First-principles data

At the r2SCAN-D4//ωB97X-D3(BJ) level, the gas-phase dissociative ionization e⁻ + Ge(tBu)Cl3 → Ge(tBu)Cl2⁺ + Cl + 2 e⁻ (remark: not checked against measurements) shows a thermochemical threshold E_th(0 K) of 11.31 eV.
According to r2SCAN + Boltzmann transport, a rough surface formed by placing 0.5 ML of OsAl atoms on randomly chosen lattice sites atop CsCl-structure OsAl(110) (2 structures sampled and averaged, surface repeat unit of 102 Å²) (remark: this method missed its lab check on pure metals; the bare face reconstructs in this cell) has a diffuse scattering fraction 1 - p (0 for specular scattering) of 0.756, a one surface's contribution to (ρ − ρ_0)d in a thick film, averaged over all current directions of 8.28 μΩ cm nm, a Δρ·d per surface, thick-film limit, I ∥ [001] of 4.62 μΩ cm nm and a Δρ·d per surface, thick-film limit, I ∥ [1-10] of 11.94 μΩ cm nm.
At the HSE06 on r2SCAN geometries level, an In atom (bonded to 4 O; to 5 O without the defect; 2.15 Å from the defect) at an O vacancy (charge +2; the missing O was bonded to 4 In; nearest metals In at 2.1 Å, In at 2.2 Å, In at 2.4 Å, In at 2.8 Å and Zn at 3.0 Å) in indium zinc oxide (amorphous, 1 In per 2 Zn) (remark: such values missed their lab check, which had only other elements; a learned potential made the glass; includes a lasting rearrangement of the glass) shows a ¹¹⁵In quadrupolar coupling constant C_Q of 233 MHz.
According to RPBE on r2SCAN+rVV10 geometries, one Ta atom on free-standing monolayer 1T-TiS2 with two S vacancies, one in each face and as close as they can be (remark: not checked against measurements; the empty opening is metastable; a trap on the path costs more to leave; assumes that the spin changes freely) has an energy barrier for passing through the monolayer from the landing site of 1.32 eV.
According to RPBE//r2SCAN+rVV10, the reaction Mg* + GaCl3(g) → [1 Ga in Mg's place, with 1 Cl adsorbed]* + MgCl2(g) at a top Mg atom (originally bonded to 5 O) on MgO (100) surface, no adsorbates (surface unit cell of 1.41 nm²) (remark: not checked against measurements) has a conversion-step reaction energy (negative = exothermic) of 0.65 eV.
At the PBEsol level, fluorine interstitial migration in bcc columbium (path: the lowest for long-range travel) (remark: an unconfirmed saddle; this method missed its lab check) shows a minimum eigenvalue of ΔP_ij = P_ij(saddle) − ⟨P_ij(ground state)⟩, averaged over orientations, P being the elastic dipole tensor (positive for expansion) of 0.4 eV, an intermediate principal value of the saddle-point elastic dipole tensor relative to the orientation-averaged ground state (positive = expansive) of 2.7 eV and a max. principal value of the migration dipole tensor, transition state minus orientational average of the ground state (> 0 for expansion) of 2.7 eV.
According to transition-state theory on rev-vdW-DF2//r2SCAN+rVV10, the reaction OH* + PhCOOH → C7H5O2* + H2O (PhCOOH = benzoic acid) on non-crystalline SiO2 with 4.1 surface OH groups per square nanometer (cell footprint 1.45 nm², gas pressure set to 10 Pa) (remark: not checked against measurements; one patch of a glass that a learned potential made; the slab has a lower form; with estimated vibrations) has an Arrhenius activation energy for desorption of the gaseous product at 250 °C of 0.54 eV and a log10 of the rate coefficient for desorption of the gaseous product in s⁻¹ at 250 °C of 10.1.
At the r2SCAN-D4//ωB97X-D3(BJ) level, the gas-phase dissociation GeCl(OMe) → Ge(OMe) + Cl (remark: not checked against measurements) shows a BDE at 0 K of 4.34 eV.
At the RPBE level, the Sc adatom on Al-terminated L12 Al3Sc(210) (most stable bulk-truncated termination) (remark: the same calculation in r2SCAN missed its lab check on pure metals' adatoms; uses lower magnetic states in which it wasn't relaxed; this ideal face wouldn't be stable in equilibrium) shows a diffusion barrier E_m along [001] of 0.76 eV.
At the LAK + Boltzmann transport with a constant relaxation time level, LuNi2Ge2 (I4/mmm) (r2SCAN structure) (remark: the same calculation in r2SCAN missed its lab check on Hall coefficients for a constant mean free path; the mean Hall coefficient's sign depends on the scattering that is assumed) shows an initial slope dρ_H/dB of the ordinary Hall resistivity for B ∥ a at 295 K (negative if electron-like) of 1.73 ×10⁻¹⁰ m³/C, a 295 K low-field ordinary Hall coefficient (B along c, electrons negative, holes positive) of -1.08 ×10⁻¹⁰ m³/C and a directional mean of the ordinary Hall coefficient for ω_cτ ≪ 1 at 295 K (R_H < 0 for electrons) of 0.793 ×10⁻¹⁰ m³/C.
At the B2GP-PLYP-D3(BJ)//ωB97X-D3(BJ) level, the gas-phase ion-pair formation e⁻ + ZnEt(CF3) → ZnEt⁺ + CF3⁻ + e⁻ (remark: not checked against measurements) shows a thermochemical threshold E_th(0 K) of 8.36 eV.
At the transition-state theory on ωB97M-V//r2SCAN+rVV10 level, the reaction O-H* + HfCp2Me2 → O-Hf(C5H5)Me2* + CpH (HfCp2Me2 = bis(cyclopentadienyl)dimethylhafnium) at a full inhibitor layer of aniline (bound by aniline + OH* → C6H6N* + H2O; 4.2 per nm²) on amorphous HfO2 with 6.7 OH per nm² (1.19 nm² cell, gas at 10 Pa) (remark: not checked against measurements; from a constrained structure, not a true saddle; one patch of a glass that a learned potential made; the final products' energy is unknown; with estimated vibrations) shows a log10 of the net rate per site in s⁻¹ at 150 °C, ignoring competing reactions of -63.4, a log10 of the net rate per site in s⁻¹ at 250 °C, ignoring competing reactions of -51.8 and a log10 of the net rate per site in s⁻¹ at 350 °C, ignoring competing reactions of -43.9.
According to r²SCAN, an In atom (bonded to 5 O; 3.79 Å from the defect) at interstitial H (charge -1; as H on metal; nearest metals In at 1.8 Å, In at 1.9 Å, In at 2.8 Å, In at 2.9 Å and In at 3.5 Å) in In2O3 in the amorphous phase (remark: not checked against measurements; a learned potential made the glass; usually not the lowest form at this charge; without the cell's charged background, about 0.2 eV higher per unit of positive charge; with the core hole its sign may differ) has an In 1s binding energy shift in the initial-state approximation, relative to the In mean in the pristine film of -0.20 eV and a defect-induced initial-state shift in the In 1s binding energy of the same atom of -0.27 eV.
According to rev-vdW-DF2, TaI5(ad) + Al(N(CH3)2)2(ad) → TaI4(ad) + Al(N(CH3)2)2I(ad) on Al3Ta(110) (Al-terminated) (remark: this method missed its lab check) has an energy barrier measured from the isolated adsorbed reactants of 0.00 eV.
According to HISS, regular O site near the interface between amorphous InGa3Zn2O8 and amorphous Al2O3 on top of it (6.5 Å into the amorphous InGa3Zn2O8 from interface 2, total charge +1, reaction: O-H → H on another O, sought towards the channel's middle) (remark: one path at one site in one model; the reactants have a lower arrangement; not checked against measurements) has a ΔE‡ (forward) of 0.25 eV and an energy of the final state relative to the initial state of -0.22 eV.
According to LDA + Landauer transport, Mn substituting for Al at the (211) twin boundary in θ-CuAl2 (1.36 solute atoms per nm²) (remark: the same calculation in r2SCAN missed its lab check on pure metals' clean boundaries; may include another fault beside the boundary; what a magnetic solute adds depends strongly on the functional; may not be converged) has a spin-up areal resistance of 2.00 fΩ m² and a spin-down channel area-specific resistance of 1.91 fΩ m².
According to RPBE ΔSCF on r2SCAN+rVV10 geometries, an In atom (bonded to 3 C) of gaseous triethylindium (InEt3) (single molecule in vacuum) (remark: its lab check passed, but lacked some of these elements; its calibration, in a metal, may not carry over) has an In 3d5/2 CEBE (vs. vacuum, calibrated to one measured line) of 450.03 eV.
At the RPBE//rev-vdW-DF2 level, the AlCl3 adsorbate on Rh(211) (remark: the same calculation in rev-vdW-DF2 missed its lab check on binding energies; some starts fell apart, so it may be short-lived) shows a ΔG_ads (harmonic approximation, 200 °C, 10 Pa) of -0.38 eV, a ΔG_ads (harmonic approximation, 300 °C, 10 Pa) of -0.13 eV and a ΔG_ads (harmonic approximation, 400 °C, 10 Pa) of 0.12 eV.
According to ωB97M-V/SMD//B3LYP-D4, the third transition state in the aqueous cleavage of the Y-O bond of Y(OH)2(H2O)-OSi(OH)3 (a cluster model of a silicate of Y) by HF (3 further explicit waters, etchant at 1 mol/L, a path on which the metal first binds the new group; at this point: Y-O breaks) has an Y-O Wiberg bond order (bond to the leaving group) of 0.09, an IAO partial charge of the central Y of 1.57 e and an IAO partial charge of the leaving oxygen atom of -0.93 e.
At the r²SCAN level, a Zn atom (neighbours O at 2.02, 2.14, 2.19 and 2.29 Å; H at 1.64 Å; nearest metal Ga at 2.91 Å; 1.64 Å from the defect) at an O vacancy holding one H (charge -1; as H on metal; the missing O was bonded to 2 Ga and 1 Zn; nearest metals Ga at 1.2 Å, Ga at 1.8 Å, Zn at 2.5 Å, Ga at 3.3 Å and Ga at 3.3 Å) in gallium zinc oxide (amorphous, 5 Ga per 1 Zn) (remark: not checked against measurements; a learned potential made the glass; metals trap two of the electrons, and in HSE06 such forms are almost never as stable as charge +1; without the cell's charged background, about 0.2 eV higher per unit of positive charge; with the core hole its sign may differ) shows a Zn 1s binding energy shift in the initial-state approximation, relative to the Zn mean in the pristine film of 0.42 eV and a defect-induced initial-state shift in the Zn 1s binding energy of the same atom of -0.14 eV.
According to RPBE//r2SCAN+rVV10, the reaction Hf-N-H* + Si2Cl6 → Hf-N-Si(SiCl3)Cl2* + HCl (next cycle's ligand exchange; following N-H* + HfCl4 → N-HfCl3* + HCl and then N-HfCl3* + NH3 → N-HfCl2(NH2)* + HCl and then N-HfCl2(NH2)* + NH3 → N-HfCl(NH2)2* + HCl and then N-HfCl(NH2)2* + NH3 → N-Hf(NH2)3* + HCl; the grafted Hf is bonded to one N and two NH2 of the surface; SiCl3 = trichlorosilyl) on β-Si3N4(0001) terminated with 6.0 NH2 and 6.0 NH groups per nm² (surface cell area 1.50 nm²) (remark: not checked against measurements; the by-product is still bonded) has a reaction energy ΔE, separated reactants → adsorbed products (before desorption) of 0.58 eV and a desorption energy of the gas-phase product of -0.35 eV.
At the r2SCAN + Boltzmann transport with a constant relaxation time level, Pt3Sb2 (Ibam) (r²SCAN geometry, c < a < b setting) (remark: this method missed its lab check on Hall coefficients for a constant mean free path; the mean Hall coefficient's sign depends on the scattering that is assumed) shows an initial slope dρ_H/dB of the ordinary Hall resistivity for B ∥ a at 295 K (negative if electron-like) of 3.02 ×10⁻¹⁰ m³/C, a low-field ordinary Hall constant at 295 K for a field applied along the b direction (positive if hole-like) of 1.91 ×10⁻¹⁰ m³/C, a 295 K low-field ordinary Hall coefficient (B along c, electrons negative, holes positive) of 0.928 ×10⁻¹⁰ m³/C and a directional mean of the ordinary Hall coefficient for ω_cτ ≪ 1 at 295 K (R_H < 0 for electrons) of 1.95 ×10⁻¹⁰ m³/C.
According to dielectric-dependent range-separated hybrid r2SCAN, substitutional S at the Mo site in a freestanding 2H-MoS2 monolayer under a tensile biaxial strain of 2% has a favoured charge state q for E_F in the middle of the gap of 0.00 e, a highest accessible stable charge state q of 1 e and a most negative stable charge state of -1 e.
According to r2SCAN-D4/SMD//B3LYP-D4, the aqueous cleavage of the Si-H bond of Si(GeH3)(SiH3)2-H (a cluster model of SiGe) by F⁻ (3 further explicit waters, etchant at 1 mol/L, associative path) (remark: this method missed its lab check) has a Gibbs free energy of association of the separated reactants into the reactant complex at 25 °C of 34.5 kJ/mol, a Gibbs energy of activation Δ‡G for TS1 measured from the isolated reactants (formation of the Si-F bond, 25 °C) of 58.3 kJ/mol, a Gibbs free energy of the intermediate (adduct) relative to the separated reactants at 25 °C of 49.2 kJ/mol, a relative Gibbs energy of TS2 (Si-H cleavage and H transfer, 25 °C, separated reactants = 0) of 114.8 kJ/mol and a relative Gibbs energy of the post-reaction complex (25 °C, separated reactants as zero) of -8.6 kJ/mol.
According to transition-state theory on r2SCAN+rVV10, the reaction O-SiMe3* + NH3 → O-H* + SiMe3(NH2) (inhibitor's displacement; following O-H* + SiMe3(NMe2) → O-SiMe3* + HNMe2; the grafted Si is bonded to one O of the surface) on (0001)-oriented α-Al2O3 with a hydroxylated surface, 15.3 bridge-bonded OH per nm² (surface cell area 1.37 nm²) (remark: not checked against measurements) has a log rate (base 10, s⁻¹ per free site) with the gas at 1 Torr as the initial state, at 100 °C of -22.9, a log rate (base 10, s⁻¹ per free site) with the gas at 1 Torr as the initial state, at 200 °C of -17.7, a log rate (base 10, s⁻¹ per free site) with the gas at 1 Torr as the initial state, at 300 °C of -14.3, a log rate (base 10, s⁻¹ per free site) with the gas at 1 Torr as the initial state, at 400 °C of -11.9, a base-10 logarithm of the rate constant (s⁻¹) at 100 °C, with the adsorbed state as the initial state of -18.8 and a base-10 logarithm of the rate constant (s⁻¹) at 200 °C, with the adsorbed state as the initial state of -12.3.
According to r2SCAN+rVV10, h-BN-like AlN with 8.33% In substitution on the cation sublattice, layers constrained to be planar (film constrained in plane to the (0001) net of the wurtzite phase, equibiaxial strain +2%, alloy modeled by one Al44In4N48 SQS) (remark: not checked against measurements) has a cell length a of 3.201 angstrom and a lattice parameter c of 4.409 angstrom.
According to r2SCAN-D4//ωB97X-D3(BJ), the reaction WO2(NH2)2(g) + e⁻ → WO2(NH2)⁺(g) + NH2(g) + 2e⁻ (remark: not checked against measurements) has a thermochemical threshold E_th(0 K) of 12.83 eV.
Experiment gives TiN (Fm-3m) a work function of 4.7 eV. According to PBEsol, a (112)-oriented titanium(III) nitride surface (Fm-3m) (unreconstructed, vicinal to N-terminated (111), second most stable step-edge termination (PBEsol, mid-range chemical potentials), lowest-coordinated atom 3-fold Ti, deficit of 1.3 N atoms per period relative to bulk plus terraces) (remark: not checked against measurements) has a work function of 3.90 eV.
At the a collision-limit estimate on PBE0-D3(BJ) with Lindemann falloff level, the gas-phase reaction PhEt → cyclo[C(CHCH3)CHCHCHCHCH] + H (PhEt: ethylbenzene) (remark: not checked against measurements) shows a log10(k_max / s⁻¹) at 300 °C in 100 Pa N2, with k_max an upper bound on the rate constant of -14.6.
According to HSE06+rVV10 on r2SCAN+rVV10 geometries, Hf single atom + V_S(top) in free-standing GaS monolayer (at the site where it settles coming from above, 63 atoms per repeat unit of the sheet) has an absolute HOMO level on the vacuum scale, atom side of -5.43 eV and an E_LUMO − E_vac (atom side) of -3.70 eV.
At the r2SCAN on r2SCAN+rVV10 geometries level, a Zr atom (bonded to 4 Cl, and to 2 O of the surface) of intact adsorbed ZrCl4 on non-crystalline InGaZnO4 carrying 6.9 OH per nm² of surface (θ = 0.86 nm⁻²) (remark: one small patch, and a learned potential made the glass; the surface is metastable, as it has a lower form; a bond of the surface opens) shows a Bader charge on Zr in the ground state of 2.51 e, a Bader charge of Zr with the core hole (hole charge included) of 2.46 e and an adsorbate's uptake of Bader electrons in response to core ionisation (overstates the charge transfer) of 0.41.
According to r2SCAN+rVV10, SiH2 adsorbed on bare W(110) (coverage 0.88 per nm², intact) (remark: at best metastable, as a reacted form is lower in r2SCAN+rVV10) has a d_min(Si_ads-W_surf) of 2.46 angstrom, a d_min(H_ads-W_surf) of 1.81 angstrom and a largest change in silicon-hydrogen bond length on adsorption of 0.211 angstrom.